Task: estimate the ωB97M-V/SMD//B3LYP-D4 with no outer waters result for C$_6$H$_6$O$_2$(aq) (singlet, protonated at phenolic O ×2; ligand, in any protonation state: catecholate).
Answer: intrinsic atomic orbital charge on the most negative donor atom -0.57 e and intrinsic atomic orbital charge on the most positive H 0.426 e

Task: estimate the ωB97M-V/SMD//B3LYP-D4 with no outer waters result for aqueous C2O4²⁻ (singlet; ligand, in any protonation state: oxalate).
Answer: intrinsic atomic orbital charge on the most negative donor atom -0.78 e

Task: estimate the ωB97M-V/SMD//B3LYP-D4 with no outer waters result for the C$_8$H$_5$O$_4$⁻ anion in water (singlet, protonated at carboxyl O; ligand, in any protonation state: phthalate).
Answer: intrinsic atomic orbital charge on the most negative donor atom -0.76 e and intrinsic atomic orbital charge on the most positive H 0.432 e

Task: estimate the ωB97M-V/SMD//B3LYP-D4 with no outer waters result for aqueous CO3²⁻ (singlet; ligand, in any protonation state: carbonate).
Answer: intrinsic atomic orbital charge on the most negative donor atom -0.93 e